{"compound": "O2 adsorbed at Rh(111) with 2.5 nm⁻² of pre-adsorbed Me-amd", "system": "1.57 nm² cell, Me-amd: N,N'-dimethylacetamidinate", "method": "rev-vdW-DF2", "shortest O-Rh distance (adsorbate O, surface Rh) [angstrom]": 1.99, "r(O–O) within the adsorbate [angstrom]": 1.45}
{"compound": "polar Pca2_1 Hf0.5Zr0.5O2(001) slab between the (110) faces of two molybdenum electrodes shorted together", "system": "8 cation planes thick, ordered alloy, bcc Mo strained to fit the film, abrupt single-domain model, polarization counted from cubic fluorite, with Zr in place of all the outermost cations at its top interface, at the top electrode", "method": "PBEsol on r2SCAN+rVV10 geometries", "remark": "the same calculation in r2SCAN+rVV10 missed its lab check; includes any change in the interface's bonding", "change in the interfacial barrier EC − EF on ferroelectric switching (P away from minus toward the electrode) [eV]": -0.36}
{"compound": "reaction of H2O2 with Hf(OH)3(OHfF3) in water to give HfF3(OOH) and Hf(OH)4", "system": "solutes in molecular (undissociated) form, 1 M in pure water, implicit solvation only", "method": "ωB97M-V/C-PCM//B3LYP-D4", "remark": "checked against only a few measurements", "free energy of reaction ΔGr (T = 25 °C) [kJ mol⁻¹]": 13.8}
{"compound": "interstitial W in a-SiCN:H with 21 at.% H", "system": "q = +4, midgap Fermi level, mean over the most stable site in each supercell", "method": "PBEsol on r2SCAN geometries", "remark": "not checked against measurements; the glass is a bond-switching model; the guest binds to a flaw of the glass in some cells; the glass settled further in some cells", "insertion energy relative to bulk W [eV]": 6.74, "solution energy with a gas-phase W atom as reference [eV]": -2.41}
{"compound": "zircon-type HfSiO4", "system": "Si_Hf defect, M_tot = 0 μ_B at q = 0, M_tot = 1 μ_B at q = -1", "method": "HSE06 + one-dimensional multiphonon theory", "remark": "from an extrapolated curve; such values missed their lab check badly, and real capture can be far faster", "electron-capture cross section of the 0 charge state at 300 K, direct multiphonon process [cm²]": 4.2e-15, "electron-capture cross section of the 0 charge state at 150 K, direct multiphonon process [cm²]": 6.2e-15, "electron-capture cross section of the 0 charge state at 450 K, direct multiphonon process [cm²]": 3.2e-15, "nonradiative electron capture coefficient at 300 K, direct multiphonon emission, for a center initially in charge state 0 [cm³/s]": 2e-08, "Ea of the electron capture cross section around 300 K, defect initially in charge state 0 [eV]": -0.02}
{"compound": "Ti diffusion along the coincidence interface of Cu(111) with two sheets of graphene", "system": "matched at 12:13 surface cells, rotated by 16.1°, graphene strained by -1.5% and -1.5%", "method": "rev-vdW-DF2", "remark": "the same calculation in r2SCAN missed its lab check; an idealized interface", "energy change on segregation from the lowest-energy site in bulk Cu (negative if energetically favourable) [eV]": 0.07}
{"compound": "the gas-phase protolysis Al(CH3)3 + CH3C(O)OH → Al(CH3C(O)O)(CH3)2 + CH4", "method": "ωB97M-V//ωB97X-D3(BJ)", "ΔH of reaction at 298 K [kJ mol⁻¹]": -221.8, "ΔGr at 1 bar and 100 °C [kJ mol⁻¹]": -204.1, "ΔGr at 1 bar and 200 °C [kJ mol⁻¹]": -199.5, "ΔGr at 1 bar and 300 °C [kJ mol⁻¹]": -195.0, "ΔGr at 1 bar and 400 °C [kJ mol⁻¹]": -190.3}
{"compound": "the reaction cyclo[CH(SiH2)CHCHCHCH]* → cyclo[CH(SiH)CHCHCHCH]* + H* on Si/Ti-terminated Ti5Si3(0001)", "method": "rev-vdW-DF2", "remark": "not checked against measurements; the program warned about an electronic state", "reaction energy at infinite separation of the adsorbed species [eV]": -0.75}
{"compound": "bare Pt(111)", "system": "ordered monolayer of the alcohol C4H10O (R-OH → RO* + ½ H2, R = butyl), 5 molecules per nm², 1 per cell", "method": "rev-vdW-DF2", "remark": "this kind of calculation missed its lab check; such changes were mostly too negative", "ΔΦ [eV]": -1.31}
{"compound": "bare Au(111)", "system": "etch step CH3F(g) → CH3 (on 1 Au) + F (on 2 Au) (CH3F breaking its C-F bond), 1.16 nm² cell", "method": "r2SCAN+rVV10", "remark": "not checked against measurements", "adsorption energy E_ads prior to reaction, with negative values for exothermic adsorption [eV]": -0.25, "ΔE_rxn (separated reactants → product) [eV]": 0.48}
{"compound": "wurtzite Al0.67Sc0.33N(0001) sandwiched between short-circuited Co(0001) electrodes", "system": "ordered-alloy slab of 8 cation planes, minority cations forming zigzag chains, hcp Co strained to be commensurate with the slab, abrupt single-domain approximation", "method": "LDA on r2SCAN+rVV10 geometries", "remark": "the same calculation in r2SCAN+rVV10 missed its lab check; an electrode reconstructed; includes any change in the interface's bonding", "change in the interfacial barrier EC − EF on ferroelectric switching (P away from minus toward the electrode) [eV]": -0.05}
{"compound": "Ga2O3 in the amorphous phase", "system": "Ga atom (bonded to 5 O; 3.83 Å from the defect) at an O vacancy (charge +2; the missing O was bonded to 3 Ga; nearest metals Ga at 1.7 Å, Ga at 2.0 Å, Ga at 2.8 Å, Ga at 3.3 Å and Ga at 3.3 Å)", "method": "HSE06 on r2SCAN geometries", "remark": "such values missed their lab check; a learned potential made the glass; includes a lasting rearrangement of the glass; the sign means little, as η is near 1", "gallium-71 quadrupolar coupling C_Q [MHz]": -17.1}
{"compound": "4H-SiC", "space_group": "P63mc", "system": "P on Si's site next to Sc on Si's site, 4H polytype, charge +1, spin 1/2, on the quasi-cubic site of Si and the quasi-cubic site of Si, about C1 symmetry, nucleus: Sc with 5 C at 2.09 to 2.93 Å, part of the defect, 2.15 Å from the atom with the most spin", "method": "r2SCAN on HSE06 geometries", "remark": "not checked against measurements", "⁴⁵Sc quadrupolar coupling constant CQ [MHz]": -10.4}
{"compound": "monoclinic ZrO2", "system": "(F_O–Mg_Zr) defect complex, charge 0, spin 1/2, on the O site with 3 Zr at a mean 2.09 Å, about C1 symmetry, nucleus: Zr with 7 O at 2.03 to 2.26 Å, 2.2 Å from the atom with the most spin", "method": "r2SCAN on HSE06 geometries", "remark": "this charge is never the stable one", "⁹¹Zr quadrupole coupling constant CQ [MHz]": 13.5, "net spin within the atom's Voronoi cell [electrons]": -0.014}
{"compound": "bare θ-TaN(0001), ending in Ta", "system": "C atom (in CH2; bonded to 2 H, and to 3 Ta of the surface) of reacted SiMe3(NMe2) (split into C4H12NSi (on Ta), CH2 (on Ta) and H (on Ta)), surface coverage 1.12 nm⁻²", "method": "r2SCAN+rVV10", "remark": "the surface is metastable, as it has a lower form; other products may be lower", "d_min(C–H) [angstrom]": 1.09, "length of the longest carbon–hydrogen bond [angstrom]": 1.15, "shortest C(adsorbate)–Ta(surface) bond length [angstrom]": 2.17, "longest C–Ta(surf) bond length [angstrom]": 2.35, "height above the topmost non-hydrogen atom of the adsorbate-free surface [angstrom]": 1.5}
{"compound": "S on As's site near the interface of Al2O3 on As-terminated In0.5Ga0.5As(001)", "system": "4.0 Å into the In0.5Ga0.5As from interface 1, the upper As-terminated (001) face of In0.5Ga0.5As against Al2O3", "method": "r²SCAN", "remark": "one site in one model; one charge is only metastable; the same calculation in HSE06 missed its lab check", "(+1/0) charge transition level above the VBM of In0.5Ga0.5As [eV]": 0.71, "(+1/-1) charge transition level above the VBM of In0.5Ga0.5As [eV]": 0.74, "(0/-1) charge transition level above the VBM of In0.5Ga0.5As [eV]": 0.77}
{"compound": "Al2Ti", "space_group": "Cmmm", "system": "interstitial O next to a vacancy of Ti, with the a axis shorter than b", "method": "r²SCAN", "remark": "not checked against measurements", "relative formation energy of O (most stable site = 0) under extreme Al-rich conditions, at which a native defect forms at no energy cost [eV]": 0.04, "relative formation energy of O (most stable site = 0) under extreme Ti-rich conditions, at which a native defect forms at no energy cost [eV]": 1.58, "defect formation energy relative to the lowest-energy O site, with chemical potentials halfway between their extremes [eV]": 0.81}
{"compound": "rearranged OH-terminated amorphous Al2O3 with 3.6 OH/nm² replaced by Cl", "system": "surface unit cell of 1.11 nm²", "method": "r2SCAN+rVV10", "remark": "a rebuilt layer, which a real surface needn't reach; one patch of a glass that a learned potential made", "average Cl-Al distance for added Cl with 1 bonded Al neighbors [angstrom]": 2.137}
{"compound": "α-cristobalite SiO2(101) with a single-silanol density of 4.9 nm⁻²", "system": "reaction O-Sn(tBu)(NMe2)2* + H2O → O-Sn(tBu)(NMe2)(OH)* + HNMe2 (co-reactant's ligand exchange; following O-H* + Sn(tBu)(NMe2)3 → O-Sn(tBu)(NMe2)2* + HNMe2; the grafted Sn is bonded to one O of the surface), 1.63 nm² surface cell", "method": "transition-state theory on HSE06-D3(BJ)//r2SCAN+rVV10 with a CCSD(T) cluster correction", "remark": "r2SCAN+rVV10 missed its lab check on barriers; the products lie above the transition state", "log10 of the rate constant (s⁻¹) for reaction from the adsorbed state at 300 °C": 8.5, "log10 of the rate constant (s⁻¹) for reaction from the adsorbed state at 400 °C": 9.0}
{"compound": "initially bare amorphous HfO2, with O replaced by 2 F at 2.5 per nm²", "system": "recoil ejection of HfF from the surface, outward-normal kick to the whole HfF group incl. shared ligands, 3 Hf-O, 3 Hf-F and 1 F-Hf bonds to the surface, Hf 2.83 Å below the highest atom, 1.19 nm² cell, 0 K", "method": "HSE06 on r2SCAN geometries", "remark": "not checked against measurements; a learned potential made the glass", "frozen-geometry removal energy E_rem of neutral HfF [eV]": 21.01}
{"compound": "WO3 glass", "system": "reaction W-O + NH3 → W-NH2 + H-O of one molecule with one W-O bond, attack on the W of an WO5 unit at one 1.94 Å bond chosen for a low saddle point, leaving O shared by 2 W with a bridging angle of 105°", "method": "PBE0-D3(BJ) on r2SCAN+rVV10 geometries", "remark": "barely checked against measurements; a learned potential made the glass; other bonds change too; its cells are open ones, with large voids; probably about 0.2 eV too low, to judge by coupled cluster on molecules; the search is unsure in glasses with a metal; counted from a lower form of the glass", "reaction barrier measured from the free molecule and the empty glass [eV]": -0.88}
{"compound": "the gas-phase ligand exchange WHBr4 + SiH4 → WH2Br3 + SiH3Br", "method": "r2SCAN-D4//ωB97X-D3(BJ) (ωB97X-V for some structures)", "remark": "not checked against measurements; strong spin-orbit coupling is left out", "enthalpy of activation at 298 K (doublet pathway, from separated reactants) [kJ mol⁻¹]": 48.3}
{"compound": "β-phase PbF2(111)", "system": "reaction Pb* + 2 F* + Zn(C2H5)2(g) → Pb vacancy + PbF(C2H5)(g) + ZnF(C2H5)(g) at a top Pb atom (originally bonded to 7 F), surface unit cell of 1.35 nm²", "method": "RPBE//r2SCAN+rVV10", "remark": "r2SCAN+rVV10 missed its lab check on which materials etch; may include a rearrangement of the surface; the vacancy's form may be peculiar to r2SCAN+rVV10", "overall energy of reaction per atom etched [eV]": 3.32}
{"compound": "clean, dimerized Si0.5Ge0.5(100) with p(2x2) dimer buckling", "system": "C atom (bonded to 3 H and N; one of 6 alike) of intact adsorbed HfCp(NMe2)3, surface coverage 0.82 nm⁻²", "method": "r2SCAN ΔSCF on r2SCAN+rVV10 geometries", "remark": "not checked against measurements; one random arrangement of the alloy; partly dissociated, with a bond stretched by over 18%; at best metastable, as a reacted form is lower", "XPS C 1s chemical shift referenced to C bonded to 3 H and one N in gaseous tris(dimethylamido)cyclopentadienylhafnium [eV]": -0.67, "C 1s BE shift (initial-state only, vs. C bound to 3 H and N in CpHf(NMe2)3 gas) [eV]": 1.10, "final-state contribution to the C 1s core-level shift relative to C bonded to 3 H and N in gas-phase HfCp(NMe2)3 [eV]": -1.77}